Computed values

HSE06 run on HfSiO4 in I41/amd, interstitial Ni (remark: a lower state may be missing; this method missed its lab check on levels) finished: ZPL of the conduction-band-to-defect transition (initial charge state +2) = 3.83 eV, lattice relaxation energy for electron capture by the +2 charge state = 1.50 eV, average phonon energy ⟨ħω⟩ for electron trapping at a defect of charge +2 = 64 meV, Huang–Rhys factor S (lower bound, electron capture, q = +2) = 23.3, classical barrier for electron capture by multiphonon emission at a center of charge +2 = 0.91 eV, peak emission energy E_em for electron capture at charge +2 (if radiative) = 2.33 eV